DFT results

At the r2SCAN+rVV10 level, Ia-3 Pr2O3(110) on F-43m GaAs(110) shows a work of separation of 1.43 J/m², a shortest distance across of 1.89 Å and an interface dipole of -2.76 eV.

At the r2SCAN+rVV10 with HSE06 band edges level, a film of NaCl (100) on AlP (110), fit 2 shows a valence offset (film less substrate) of -2.73 eV and a conduction offset (film less substrate) of 1.69 eV.

According to DFT-HSE06, rhombohedral Cd₄TeS₃ (space group R3m, No. 160) (remark: or more) has a hole mass in HSE06, in the heaviest direction of 50 mₑ.

According to r2SCAN+rVV10, Fm-3m TmN(100) on I-42d AgInTe2(001) has a work of separation of 0.766 J/m², a shortest distance across of 2.17 Å and an interface dipole of -2.52 eV.

According to r2SCAN+rVV10, rhombohedral LaAlO₃ (01-12) covered by SrBi₂Ta₂O₉ (100) has a shortest distance across of 2.12 Å.

According to DFT-r2SCAN, rhombohedral Hf₄N₃ (space group R3m, No. 160) has a formation energy of -1.67 eV per atom.

At the r2SCAN+rVV10 level, PtCoO₂ (0001) covered by PrCd (111) shows a work of separation of 4.66 J/m², a shortest distance across of 2.72 Å and a contact potential of -2.58 eV.

According to r2SCAN+rVV10, the CoCl₂ homobilayer has a work of separation of 0.209 J/m², a shear stiffness of 10.8 GPa/nm and a gap between the layers' outermost nuclei of 3.09 Å.

At the r2SCAN+rVV10 level, GeSe (100) covered by NdSb (100) shows a shortest distance across of 2.88 Å and an interface dipole of -0.381 eV.

According to r2SCAN+rVV10 with HSE06 band edges, a film of ZnGa₂Se₄ (001) on Rb₂PaF₇ (11-1) has a valence offset (film less substrate) of 4.85 eV and a conduction offset (film less substrate) of 1.36 eV.

At the r2SCAN+rVV10 level, monoclinic ZrO₂ (110) covered by TiO₂ (100) [P4₂/mnm] shows a work of separation of 1.17 J/m², a shortest distance across of 1.84 Å and an interface dipole of 1.36 eV.

At the r2SCAN+rVV10 with HSE06 band edges level, I4/mmm K2HgO2(101) on P42/mnm TiO2(100) shows a valence offset (film less substrate) of 2.28 eV and a conduction offset (film less substrate) of 2.19 eV.